DFT results

formula & space group & method & remark & formation energy [eV per atom] \\
\hline
CdGe2I6 & C2/m, No. 12 & r2SCAN+rVV10 & - & -0.71 \\
InAu2Ca & Fm-3m, No. 225 & DFT-HSE06 & doubtful: it includes the strain energy of another functional's geometry & -0.58 \\
VTaSi & Imma, No. 74 & WC & doubtful: it includes the strain energy of another functional's geometry & -0.50 \\
Ga5InPSb5 & P3m1, No. 156 & DFT-PBEsol & - & -0.09 \\
Al2NP & R3m, No. 160 & HSE06+D3(BJ) & - & -0.77 \\
ordered Hf0.5Zr0.5Br4 & P2, No. 3 & optB88-vdW & - & -1.79 \\
Al2V3HfC2 & P3m1, No. 156 & r2SCAN+SOC & - & -0.60 \\
InNi2CuSb & P3m1, No. 156 & PET-OMat-S (machine-learned potential) & - & -0.10 \\
Ge7S2Se2Te3 & R-3m & DFT (LDA) & doubtful: it includes the strain energy of another functional's geometry & -0.25 \\
ZrGe5Ta2C2 & I4/mmm, No. 139 & r2SCAN+SOC & - & 0.86 \\
ZrY2As3 & I4/mmm, No. 139 & BEEF-vdW & - & -1.35 \\
Au2ZnPt & I4/mmm, No. 139 & DFT-r2SCAN & - & -0.23 \\